Computed values

* Zr-doped rutile TiO2 (1 Zr replacing Ti in 8 formula units), (101) film clamped to the lattice of MoO2, space group P1, the ideal rutile cell's axes: PBEsol (remark: not checked against measurements; for one orientation of the dopants; undoped rutile TiO2 comes out much too soft; includes local shifts around the defects) mean Ti polar displacement along the a axis 0.015 angstrom, mean Ti polar displacement ⟨ub⟩ 0.059 angstrom, polar displacement parallel to c averaged over titanium sites 0.004 angstrom
* rutile TiO2 with 2 Zn for Ti and 2 O vacancies in 8 formula units, lowest arrangement found, stress-free, space group P1, the ideal rutile cell's axes a ≤ b: PBEsol (remark: not checked against measurements; the rutile cell is probably only metastable; undoped rutile TiO2 comes out much too soft; includes local shifts around the defects) mean Ti polar displacement along the a axis 0.003 angstrom, mean Ti polar displacement ⟨ub⟩ 0.117 angstrom, polar displacement parallel to c averaged over titanium sites 0.138 angstrom
* Y-doped SrTiO3 perovskite with 1 Y on Ti sites and 1 interstitial hydrogen per 4 f.u., lowest arrangement found, stress-free, space group P1, pseudocubic axes a ≤ b ≤ c: PBEsol (remark: not checked against measurements; omits the quantum motion that keeps real SrTiO3 non-polar; includes local shifts around the defects) mean Ti polar displacement along the a axis 0.006 angstrom, mean Ti polar displacement ⟨ub⟩ 0.026 angstrom, polar displacement parallel to c averaged over titanium sites 0.140 angstrom
* perovskite CaTiO3 with 2 Sc for Ti and 1 O vacancy in 8 formula units, lowest arrangement found, stress-free, space group P1, pseudocubic axes a ≤ b ≤ c: LDA (remark: not checked against measurements; includes local shifts around the defects) mean Ti polar displacement along the a axis 0.031 angstrom, mean Ti polar displacement ⟨ub⟩ 0.027 angstrom, polar displacement parallel to c averaged over titanium sites 0.056 angstrom
* TiO2 in the rutile structure with La on 1 of the Ti sites and H on 1 of the interstitial sites in 8 formula units, lowest arrangement found, stress-free, space group P1, the ideal rutile cell's axes a ≤ b: r2SCAN+rVV10 (remark: not checked against measurements; the rutile cell is partly reconstructed; undoped rutile TiO2 comes out much too soft; includes local shifts around the defects) mean Ti polar displacement along the a axis 0.024 angstrom, mean Ti polar displacement ⟨ub⟩ 0.038 angstrom, polar displacement parallel to c averaged over titanium sites 0.018 angstrom, ionic polarisation using formal charges 7.5 μC cm⁻²
* 8-formula-unit CaTiO3 perovskite supercell with 1 Mg substituted for Ca, stress-free, space group Pm, pseudocubic axes a ≤ b ≤ c: r2SCAN+rVV10 (remark: not checked against measurements; includes local shifts around the defects) mean Ti polar displacement along the a axis 0.001 angstrom, mean Ti polar displacement ⟨ub⟩ 0.000 angstrom, polar displacement parallel to c averaged over titanium sites 0.078 angstrom
* 16-formula-unit anatase TiO2 cell containing 1 substitutional La_Ti and 1 interstitial H_i, lowest arrangement found, stress-free, space group Pm, the ideal anatase cell's axes a ≤ b: PBEsol (remark: not checked against measurements; includes local shifts around the defects) mean Ti polar displacement along the a axis 0.005 angstrom, mean Ti polar displacement ⟨ub⟩ 0.000 angstrom, polar displacement parallel to c averaged over titanium sites 0.010 angstrom, ionic polarisation using formal charges 2.9 μC cm⁻²
* Al-doped rutile TiO2 with 2 Al replacing Ti and 1 O vacancy per 8 formula units, lowest arrangement found, (100) film at +1% biaxial strain, space group P1, the ideal rutile cell's axes: LDA (remark: not checked against measurements; undoped rutile TiO2 comes out much too soft; includes local shifts around the defects) mean Ti polar displacement along the a axis 0.034 angstrom, mean Ti polar displacement ⟨ub⟩ 0.037 angstrom, polar displacement parallel to c averaged over titanium sites 0.046 angstrom, ionic polarisation using formal charges 12.4 μC cm⁻²